Sc₃NpB₄O₁₂ in C2, #5 by DFT-r2SCAN → magnetisation μ0M 0.21 T
CaCr2O(PO4)2 in Pnma by r²SCAN+U → magnetisation μ0M 0.43 T
Mn₂NbTi in Fm3̄m, #225 by DFT-r2SCAN → magnetisation μ0M 0.13 T, spin polarization at EF -44 %
Sc2InSe in R3m by DFT-r2SCAN → magnetisation μ0M 0.016 T, spin polarization at EF -18 %
PuCa₂TlCl₈ in P2/m, #10 by r²SCAN+rVV10 → magnetisation μ0M 0.16 T
Pu₃NaCs₄O₁₂ in I4/m, #87 by r²SCAN+U → magnetisation μ0M 0.17 T
Ti₂RbCl₆ in C2/m, #12 by r²SCAN+U+rVV10 → magnetisation μ0M 0.14 T
AlNi₄ in Imma, #74 by DFT-r2SCAN → magnetisation μ0M 0.28 T, spin polarization at EF -37 %
Cs4EuBr6 in R-3c by r²SCAN+rVV10 → magnetisation μ0M 0.18 T
Pu₂UCeN₄ in P2/m, #10 by DFT-r2SCAN → magnetisation μ0M 0.90 T, spin polarization at EF -26 %
PuLi₈O₆ in R3̄, #148 by DFT-r2SCAN → magnetisation μ0M 0.33 T
La₃B₄ in Immm, #71 by DFT-r2SCAN → magnetisation μ0M 0.002 T, spin polarization at EF 1 %
Sc5Zr4Ag in P4/mmm by DFT-r2SCAN → magnetisation μ0M 0.006 T, spin polarization at EF 12 %
Ru₄CrV₅ in P4/mmm, #123 by DFT-r2SCAN → magnetisation μ0M 0.21 T, spin polarization at EF 70 %
Ce2Al3Ge4 in Cmce by DFT-r2SCAN → magnetisation μ0M 0.14 T, spin polarization at EF 36 %
Y3IrIn in Fmmm by DFT-r2SCAN → magnetisation μ0M 0.018 T, spin polarization at EF 14 %
AgRa₂F₆ in Cmce, #64 by DFT-r2SCAN → magnetisation μ0M 0.075 T
TiNbMn4 in R3m by DFT-r2SCAN → magnetisation μ0M 0.55 T, spin polarization at EF -9 %
PtSc₄C₂ in Cmcm, #63 by DFT-r2SCAN → magnetisation μ0M 0.15 T, spin polarization at EF 53 %
PuY₃Rb₃O₈ in R3̄m, #166 by r²SCAN+U → magnetisation μ0M 0.17 T
Rb₂CuCl₄·2H₂O in P4₂/mnm, #136 by r²SCAN+U → magnetisation μ0M 0.050 T
AlMgSr in Imm2, #44 by DFT-r2SCAN → magnetisation μ0M 0.022 T, spin polarization at EF 21 %
YbPd2Sn in Fm-3m by DFT-r2SCAN → magnetisation μ0M 0.063 T, spin polarization at EF -72 %
CrCoN₂ in R3m, #160 by DFT-r2SCAN → magnetisation μ0M 0.049 T, spin polarization at EF -14 %
Cu₈O₁₁N in Fmm2, #42 by DFT-r2SCAN → magnetisation μ0M 0.055 T, spin polarization at EF 98 %
GaMnNbC in P3̄m1, #164 by DFT-r2SCAN → magnetisation μ0M 0.55 T, spin polarization at EF -33 %
Pa₂YO₆ in Immm, #71 by DFT-r2SCAN → magnetisation μ0M 0.098 T, spin polarization at EF 96 %
ZnNi₄Mn₃ in R3̄m, #166 by DFT-r2SCAN → magnetisation μ0M 1.76 T, spin polarization at EF -10 %
Rh₄NiLa₂P₃ in P4̄m2, #115 by DFT-r2SCAN → magnetisation μ0M 0.049 T, spin polarization at EF -35 %
TaFe4Ga in F-43m by DFT-r2SCAN → magnetisation μ0M 1.17 T, spin polarization at EF 22 %
TcCu₂CsCl₈ in C2/m, #12 by r²SCAN+U+rVV10 → magnetisation μ0M 0.076 T
Mn₂ZnO₆ in P3̄1m, #162 by r²SCAN+U → magnetisation μ0M 0.53 T, spin polarization at EF 100 %